First-principles data

According to DFT-r2SCAN, an H atom (neighbours In at 1.93 Å (which has 5 O), In at 2.04 Å (5 O); nearest O at 2.60 and 2.78 Å) at interstitial H (charge -1; as H on metal; nearest metals In at 1.9 Å, In at 2.0 Å, In at 3.6 Å, In at 3.7 Å and In at 3.7 Å) in low-density non-crystalline InGaZnO$_4$ (mass density 5.53 g/cm³) (remark: such values missed their lab check, which had only other elements; a learned potential made the glass; usually not the lowest form at this charge; the sign means little, as η is near 1) has a NQCC C_Q for ²H of -0.029 MHz and a η$_Q$ of 0.99. At the DFT-r2SCAN level, an H atom (neighbours Zn at 1.64 Å (which has 2 O), Zn at 1.71 Å (4 O); nearest O at 2.57 and 2.82 Å) at an O vacancy holding one H (charge -1; as H on metal; the missing O was bonded to 4 Zn; nearest metals Zn at 1.1 Å, Zn at 1.6 Å, Zn at 2.2 Å, Zn at 3.2 Å and Zn at 3.3 Å) in In-Ga-Zn oxide (amorphous, 1:1:4 metal atomic ratio) (remark: such values missed their lab check, which had only other elements; a learned potential made the glass; metals trap two of the electrons, and in HSE06 such forms are almost never as stable as charge +1; includes a lasting rearrangement of the glass) shows a NQCC C_Q for ²H of 0.066 MHz and a η$_Q$ of 0.39. At the DFT-r2SCAN level, an H atom (neighbours In at 1.86 Å (which has 4 O), In at 2.21 Å (5 O), In at 2.26 Å (4 O); nearest O at 2.46 and 2.70 Å) at an O vacancy holding two H (charge +2; as one H on metal and a hydroxyl; the missing O was bonded to 4 In; nearest metals In at 2.1 Å, In at 2.2 Å, In at 2.3 Å, In at 2.7 Å and In at 3.6 Å) in amorphous In-Ga-Zn oxide (In:Ga:Zn = 4:1:1) (remark: such values missed their lab check, which had only other elements; a learned potential made the glass; includes a lasting rearrangement of the glass) shows a NQCC C_Q for ²H of 0.035 MHz and a η$_Q$ of 0.51. At the LAK on r2SCAN geometries level, an H atom (neighbours In at 1.75 Å (which has 4 O); nearest O at 2.89 and 2.96 Å) at an O vacancy holding one H (charge +1; as H on metal; the missing O was bonded to 2 In and 2 Zn; nearest metals In at 2.1 Å, In at 2.3 Å, Zn at 2.5 Å, Zn at 3.1 Å and In at 3.7 Å) in In-Ga-Zn oxide (amorphous, 2:1:2 metal atomic ratio) (remark: such values missed their lab check, which had only other elements; a learned potential made the glass) shows a NQCC C_Q for ²H of 0.059 MHz and a η$_Q$ of 0.07. According to HSE06 on r2SCAN geometries, an H atom (neighbours In at 1.75 Å (which has 5 O); nearest O at 2.58 and 2.66 Å) at interstitial H (charge -1; as H on metal; nearest metals In at 1.8 Å, Ga at 2.6 Å, Zn at 2.7 Å, Zn at 2.7 Å and In at 2.7 Å) in In-Ga-Zn oxide (amorphous, 2:1:1 metal atomic ratio) (remark: such values missed their lab check, which had only other elements; a learned potential made the glass; usually not the lowest form at this charge; includes a lasting rearrangement of the glass) has a NQCC C_Q for ²H of 0.055 MHz and a η$_Q$ of 0.10. According to LAK on r2SCAN geometries, an H atom (of a hydroxyl; nearest O at 0.981 and 1.78 Å; its O has In at 2.18 Å (which has 6 O), In at 2.19 Å (6 O)) at interstitial H (charge +1; as a hydroxyl; nearest metals In at 2.7 Å, In at 2.7 Å, In at 2.7 Å, Ga at 3.0 Å and In at 3.3 Å) in amorphous ternary oxide containing indium and gallium in a mole ratio of 1 to 1 (remark: such values missed their lab check, which had only other elements; a learned potential made the glass) has a NQCC C_Q for ²H of 0.245 MHz and a η$_Q$ of 0.01. At the LAK on r2SCAN geometries level, an H atom (neighbours In at 1.77 Å (which has 3 O), In at 2.04 Å (5 O); nearest O at 2.48 and 2.78 Å) at an O vacancy holding two H (charge +2; as one H on metal and a hydroxyl; the missing O was bonded to 3 In; nearest metals In at 1.8 Å, In at 2.3 Å, In at 2.3 Å, In at 3.2 Å and In at 3.6 Å) in In-Ga-Zn oxide (amorphous, 10:1:1 metal atomic ratio) (remark: such values missed their lab check, which had only other elements; a learned potential made the glass) shows a NQCC C_Q for ²H of 0.069 MHz and a η$_Q$ of 0.32. At the LAK on r2SCAN geometries level, an H atom (of a hydroxyl; nearest O at 1.021 and 1.49 Å; its O has In at 2.20 Å (which has 5 O), In at 2.32 Å (4 O), In at 2.33 Å (6 O)) at interstitial H (charge -1; as a hydroxyl; nearest metals In at 2.5 Å, In at 2.7 Å, Ga at 2.8 Å, In at 2.8 Å and In at 2.9 Å) in In-Ga-Zn oxide (amorphous, 2:2:1 metal atomic ratio) (remark: such values missed their lab check, which had only other elements; a learned potential made the glass; metals trap two of the electrons, and in HSE06 such forms are almost never as stable as charge +1) shows a NQCC C_Q for ²H of 0.144 MHz and a η$_Q$ of 0.11.